monoclinic Mo2WNb2S10 in Cm | r2SCAN+D3(BJ) | N(E) within ~0.4 eV of EF 0.348 states/eV per atom